Task: estimate the r2SCAN+U+rVV10 result for Co3TeO8 [#166] (remark: may be too low, without LO-TO splitting).
Answer: high-frequency edge of the phonon DOS 678 cm-1

Task: estimate the r2SCAN+rVV10 result for ordered In0.875Al0.125Sb [#216].
Answer: high-frequency edge of the phonon DOS 292 cm-1, highest zone-center longitudinal optical phonon frequency 291 cm-1, average phonon frequency 127 cm-1, Debye characteristic temperature from the first moment of the phonon spectrum 245 K, max. phononic bandgap width 86 cm-1 and zero-point energy 23.7 meV atom⁻¹

Task: estimate the r2SCAN+SOC result for hole carriers in SrZrSiO5 [#15].
Answer: Seebeck coefficient at 900 K and a carrier concentration of 1e+18 cm⁻³ 808 μV/K, Seebeck coefficient at 900 K and a carrier concentration of 1e+19 cm⁻³ 609 μV/K, Seebeck coefficient at 900 K and a carrier concentration of 1e+20 cm⁻³ 411 μV/K and Seebeck coefficient at 900 K and a carrier concentration of 1e+21 cm⁻³ 213 μV/K

Q: What does r2SCAN+rVV10 give for Ag3Hg2In3Te8 [#81] (absolute temperature 300 K)?
A: The upper cut-off frequency enclosing 50% of the integrated spectral thermal conductivity κ(ω) is 17 cm-1 and the upper cut-off frequency enclosing 90% of the integrated spectral thermal conductivity κ(ω) is 71 cm-1.

Q: What does r2SCAN+rVV10 give for dicesium cerium hexachloride (Cs2CeCl6) [#164]?
A: The average on-site force constant of Cs is 23 N/m, the average on-site force constant of Ce is 235 N/m and the average on-site force constant of Cl is 55 N/m.

Q: What does DFT (r2SCAN) give for LaY7O12 [#15]?
A: The root-mean-square displacement of La along one axis at 298 K is 0.074 angstrom, the root-mean-square displacement of Y along one axis at 298 K is 0.064 angstrom and the root-mean-square displacement of O along one axis at 298 K is 0.077 angstrom.

Q: What does HSE06+SOC give for BaZn2Sb2 [Pnma]?
A: The intrinsic c-axis thermopower at 300 K is 9 μV/K, the intrinsic c-axis thermopower at 600 K is 25 μV/K and the intrinsic c-axis thermopower at 900 K is 40 μV/K.

Task: estimate the r2SCAN+SOC result for n-type conduction in strontium thioaluminate (SrAl2S4) [#70].
Answer: Seebeck coefficient at 900 K and a carrier concentration of 1e+18 cm⁻³ -651 μV/K, Seebeck coefficient at 900 K and a carrier concentration of 1e+19 cm⁻³ -454 μV/K, Seebeck coefficient at 900 K and a carrier concentration of 1e+20 cm⁻³ -260 μV/K and Seebeck coefficient at 900 K and a carrier concentration of 1e+21 cm⁻³ -83 μV/K

Q: What does DFT (r2SCAN) give for calcite-type GaBO3 [R-3c] (at 600 K)?
A: The phonon thermal conductivity along the a axis is 8.2 W/m·K, the κ_L,b is 8.2 W/m·K and the κ_lat (c axis) is 8.1 W/m·K.

Q: What does r2SCAN and r2SCAN+rVV10 give for Zr3TiS8 [#166]?
A: The high-frequency dielectric constant is 8.93, the vibrational part of the static dielectric constant is 49.4, the real part of the refractive index is 2.99, the double refraction is 1.084, the normal-incidence reflectance below the band gap is 0.249 and the electronic polarizability α_e is 46.9 Å³ per formula unit.

Task: estimate the DFT (r2SCAN) result for ZrSi64 [P-43m].
Answer: root-mean-square displacement of Zr along one axis at 298 K 0.063 angstrom and root-mean-square displacement of Si along one axis at 298 K 0.078 angstrom

Task: estimate the DFT (r2SCAN) result for Ca2NF [Fd-3m].
Answer: constant-volume specific heat capacity at 298 K 0.763 kJ/(kg K)

Task: estimate the DFT (r2SCAN) result for ErPd3S4 [#223].
Answer: superconducting gap parameter Δ without local 4f moments 0.33 meV, spread in the superconducting gap Δ (no 4f moments) 35 %, superconducting penetration depth λ_L (4f moments omitted) 98 nm, coherence length in the absence of 4f local moments 110 nm, γ (with electron-phonon mass enhancement) 17 mJ/(K² mol of formula units) and N_↑(E_F) + N_↓(E_F) 0.58 per eV per atom

Q: What does r2SCAN+SOC give for n-type conduction in CuAuAl2O4 [#187] (remark: The undoped crystal's own electrons and holes change the coefficient by 10 μV/K or more up to 10¹⁸ per cm³ at 900 K, and the second set's often at heavier doping and lower temperature too. Those values hang on the gap, and on giving electrons and holes the same relaxation time. r2SCAN usually makes a gap too narrow. HSE06 gives these bands a gap of 2.11 eV)?
A: The Seebeck coefficient at 600 K and a carrier concentration of 1e+18 cm⁻³ is -576 μV/K, the Seebeck coefficient at 600 K and a carrier concentration of 1e+19 cm⁻³ is -379 μV/K, the Seebeck coefficient at 600 K and a carrier concentration of 1e+20 cm⁻³ is -192 μV/K and the Seebeck coefficient at 600 K and a carrier concentration of 1e+21 cm⁻³ is -49 μV/K.

Q: What does r2SCAN+SOC give for holes in Th3N4 [R-3m]?
A: The maximum PF/τ at 300 K is 13 ×10¹⁰ W/(m K² s), the maximum PF/τ at 600 K is 26 ×10¹⁰ W/(m K² s) and the maximum PF/τ at 900 K is 37 ×10¹⁰ W/(m K² s).

Q: What does DFT (r2SCAN) give for SrGeV2O8 [#15]?
A: The constant-volume specific heat capacity at 298 K is 0.553 kJ/(kg K).